{"compound": "orthorhombic BiTa5", "space_group": "No. 65", "method": "r²SCAN+D3(BJ)-ATM", "atomic volume [Å3/atom]": 18.8}